Crystal	System	Method	Calculated band gap [eV]
NbN	(11-20) film, about 9 Å thick, with Hf for the outermost Nb	DFT (PBE)	0.00